Computed values

diamond cubic Si (Fd-3m), S on Si's site next to a vacancy of Si, charge -1, spin 1/2, about Cs symmetry, nucleus: S with 3 Si at 2.31 Å, part of the defect, 3.76 Å from the atom with the most spin by HSE06 (remark: sensitive to the k-mesh; rough, as it's sensitive to the k-mesh; the isotropic part lacks core polarization) → isotropic ³³S hyperfine coupling a -1.13 MHz, axial ³³S hyperfine coupling b (A∥ = a + 2b) 0.22 MHz